Simulation summary

Calculations on loss of a C atom from CCCCC* to the Al/Sc-terminated Al3Sc(111) surface, leaving CCCC* + C* with harmonic transition-state theory on rev-vdW-DF2 (remark: this method missed its lab check on barriers; an adsorbed atom has sunk below the surface) yield a common logarithm of the rate constant of the back reaction in s⁻¹ per site, at 300 °C and unit coverages of -0.5.
Calculations on a Ga atom (bonded to 5 O; 3.77 Å from the defect) at an O vacancy holding one H (charge +1; as H on metal; the missing O was bonded to 1 In, 1 Ga and 2 Zn; nearest metals Ga at 1.7 Å, Zn at 2.1 Å, Zn at 2.3 Å, In at 2.8 Å and Ga at 3.5 Å) in a-InGaZnO (In:Ga:Zn = 1:3:2) with r2SCAN (remark: not checked against measurements; a learned potential made the glass; without the cell's charged background, about 0.2 eV higher per unit of positive charge; with the core hole its sign may differ) yield a Ga 1s binding energy shift in the initial-state approximation, relative to the Ga mean in the pristine film of 0.25 eV and a Ga 1s BE shift (initial state only, same atom, defective minus pristine) of 0.07 eV.